Relaxed structures from a DFT study of interstitial H in amorphous In-Mg oxide (In:Mg = 5:1)

They can include metastable forms and reference structures, such as a clean host or a free molecule. Learned potentials proposed many of the starting structures, and made any amorphous part.

A periodic cell (In50Mg10O85), relaxed in r2SCAN:
145
Lattice="12.3507 0 0 0 12.3507 0 0 0 12.3507" pbc="T T T"
In 4.984 0.397 0.031
O 0.802 11.897 0.115
In 11.657 1.076 0.398
In 2.18 6.457 0.354
In 11.818 4.268 0.463
O 3.262 4.448 0.521
In 6.793 7.871 0.647
O 1.883 8.657 0.594
O 8.675 6.963 0.807
O 3.675 11.14 0.755
O 9.545 0.344 0.856
O 5.269 6.464 0.902
O 5.437 2.208 1.013
In 8.598 2.268 1.084
In 5.609 4.289 1.191
O 7.862 4.369 1.192
O 10.636 2.797 1.391
In 8.438 10.981 1.394
O 6.447 11.981 1.392
In 10.572 8.018 1.507
O 10.77 10.153 1.455
O 11.048 5.859 1.708
In 2.061 12.281 1.795
O 7.194 9.327 2.106
In 5.204 10.362 2.129
O 12.261 0.71 2.441
O 0.594 4.014 2.421
In 9.126 5.571 2.448
O 2.376 6.416 2.425
O 2.844 1.664 2.584
In 2.69 3.8 2.567
O 0.056 7.991 2.577
In 2.098 8.7 2.699
Mg 4.415 6.654 2.788
In 5.837 1.257 2.888
O 7.755 1.976 2.894
Mg 0.406 5.995 2.858
O 4.627 4.726 2.962
O 4.294 8.653 3.038
O 1.871 10.729 3.102
In 11.597 2.601 3.345
In 10.875 11.679 3.295
O 8.975 10.882 3.439
O 9.701 7.548 3.548
O 4.78 11.943 3.631
O 9.782 4.166 3.886
In 8.151 9.006 4.036
O 6.739 7.27 4.184
O 5.05 2.455 4.393
O 10.388 1.293 4.521
In 11.864 8.278 4.542
In 3.187 1.527 4.72
In 8.472 2.435 4.734
O 2.615 3.618 4.706
O 0.215 6.158 4.819
O 1.718 8.503 4.816
O 11.727 10.456 4.759
Mg 4.478 4.442 4.899
In 4.99 8.481 5.128
O 6.563 9.961 5.128
In 1.768 10.595 5.204
O 1.669 0.351 5.441
O 12.049 3.326 5.442
In 10.938 5.095 5.367
O 4.104 6.551 5.382
O 7.3 4.157 5.501
O 7.069 0.958 5.618
In 5.484 11.758 5.614
In 7.745 6.306 5.689
O 3.838 10.259 5.936
Mg 2.138 6.95 6.006
Mg 5.753 2.388 6.24
Mg 1.415 3.872 6.182
O 8.613 8.216 6.293
O 4.319 0.997 6.603
In 11.026 1.982 6.643
O 11.705 8.331 6.559
In 10.996 10.634 6.741
O 9.035 2.471 6.829
O 4.881 4.104 6.807
O 9.585 5.643 6.758
O 8.957 11.062 6.857
O 2.079 5.354 7.233
In 7.343 9.7 7.167
O 0.952 10.605 7.22
Mg 5.01 6.211 7.267
O 5.501 8.351 7.282
O 11.553 0.218 7.444
In 1.521 0.347 7.537
In 8.043 0.511 7.487
O 1.744 2.513 7.647
In 7.767 4.062 7.574
In 10.188 7.543 7.631
O 6.976 6.048 7.663
O 6.183 11.462 7.72
O 2.431 8.108 7.892
In 3.883 9.66 7.964
O 6.593 2.112 8.194
In 3.465 3.753 8.252
O 11.18 3.158 8.518
In 4.856 0.587 8.642
In 0.622 9.046 8.581
O 10.847 9.51 8.616
O 3.105 11.784 8.752
O 4.27 5.711 9.028
In 2.156 6.324 9.143
Mg 7.492 7.279 9.12
O 9.152 0.692 9.224
O 0.153 7.037 9.15
O 7.662 9.264 9.249
Mg 11.143 0.13 9.428
O 0.732 0.704 9.528
In 0.516 2.797 9.603
O 8.038 4.108 9.636
O 9.46 7.18 9.558
O 4.335 2.47 9.78
In 9.644 2.799 9.944
O 2.077 4.207 9.89
O 4.487 9.703 9.923
In 6.441 2.631 10.285
In 9.582 9.465 10.315
O 5.864 0.098 10.511
O 1.407 9.918 10.501
In 6.362 10.334 10.577
In 2.04 11.954 10.643
In 11.21 6.525 10.674
O 10.793 11.13 10.84
O 10.848 1.478 10.93
In 4.977 6.096 10.945
O 6.908 6.931 10.941
O 3.17 7.144 11.015
Mg 9.136 0.131 11.195
O 10.21 4.706 11.274
O 8.076 2.01 11.437
In 2.839 3.006 11.487
O 6.02 4.354 11.451
In 8.167 5.289 11.566
In 3.383 9.275 11.643
O 8.199 10.597 11.606
O 10.928 8.343 11.712
O 3.062 1 11.812
O 0.684 2.748 11.846
O 0.467 5.806 11.828
In 12.178 10.059 12.107
O 5.465 9.341 12.337
